Computed values

| Compound | Symmetry | System | Functional | Remark | Calculated electronic band gap [eV] |
|---|---|---|---|---|---|
| InGa3N2As2 | P3m1 | (11-20) slab, slab thickness = 5.4 Å | HSE03 | - | 1.1 |
| AuBiTe3 | Cmc21 | - | PBE0-1/3 | - | 1.4 |
| Cu4Cd2SiGeSe4Te4 | P1 | - | AM05 | doubtful: the gap is so narrow that the bands may be crossed or inverted | 0.1 |
| WSTe | F-43m | (1 1 0) slab, slab thickness = 9.0 Å | HSE06 | - | 0.0 |
| OsAl2B2 | P4/mbm | - | HSE12+SOC | - | 0.0 |
| NaLi3O4 | C2/m | - | GW (G0W0 from r²SCAN) | - | 5.6 |
| BaIrAs2 | Cmcm | (0 0 1) slab, slab thickness = 9.0 Å | HSEsol | - | 0.0 |
| Pd2Se3 | Cmcm | freestanding sheet, 1 monolayer | TASK | - | 0.7 |
| TiRhCu | I4mm | (1 1 0) slab, slab thickness = 8.9 Å | HSE06 | - | 0.0 |
| Cd3PbS4 | Pm-3m | - | r²SCAN+rVV10 | - | 0.0 |
| HfSiSe4 | I41/a | - | HSE06 | - | 0.5 |
| LaN2 | Fm-3m | (1 1 0) slab, slab thickness = 4.1 Å | r2SCAN | - | 0.0 |